Calculated properties

1. non-crystalline SiO2 with Si-CH3 groups at 4.1 per nm², one impact of a neutral 25 eV Ar atom, normal incidence, aimed 0.1 Å from the highest Si atom, on a line passing 1.28 Å from H 1.7 Å above the top and 1.40 Å from C 0.8 Å above the top, slab at 0 K, depth measured below the host's highest atom, negative above it: r2SCAN molecular dynamics (remark: the total energy wasn't well conserved; one trajectory, not a mean; a learned potential made the glass) ΔPE at 535.2 fs 5.44 eV
2. Ge(001)-2x1:H, reaction Si2H6(g) + H* → SiH3* + SiH4(g) (exchange with a surface group; the molecule's Si atom gives one of its own H atoms to the leaving group, and takes the surface's) at a surface Sn atom next to Ge, in-plane supercell area 2.56 nm²: transition-state theory on HSE06-D3(BJ)//r2SCAN+rVV10 (remark: not checked against measurements) log₁₀ of the rate of crossing the barrier from the gas, per free site, in s⁻¹, at p = 1 Torr and T = 300 °C -10.0, log₁₀ of the rate of crossing the barrier from the gas, per free site, in s⁻¹, at p = 1 Torr and T = 400 °C -8.1, log₁₀ of the rate of crossing the barrier from the gas, per free site, in s⁻¹, at p = 1 Torr and T = 500 °C -6.7, log10(k/s⁻¹) from the adsorbed state at 300 °C -3.5, log10(k/s⁻¹) from the adsorbed state at 400 °C -1.1, log10(k/s⁻¹) from the adsorbed state at 500 °C 0.7